Computed values

compound; symmetry; theory; density [g/cm³]
Ca4Co4O9; P2/m; r2SCAN+U; 4.13